formula  space group  theory  result
RhPd2Sb  F-43m  r2SCAN meta-GGA  Drude plasma frequency 6.03 eV; root-mean-square Fermi velocity 6.20 ×10⁵ m/s; interconnect figure of merit ρλ 8.73 ×10⁻¹⁶ Ω m²
PaAg2Rb2Te4  C2/m  r2SCAN+rVV10  size of the spin moment per protactinium atom with spin-orbit interaction included 0.98 Bohr magnetons
ScMnPd2  Fm-3m  r2SCAN meta-GGA  on-site magnetic moment m_Sc -0.04 Bohr magnetons; on-site magnetic moment m_Mn 4.24 Bohr magnetons; on-site magnetic moment m_Pd 0.14 Bohr magnetons
Ba2Sb2As  Immm  r2SCAN+rVV10  D(E_F) 0.40 per eV per atom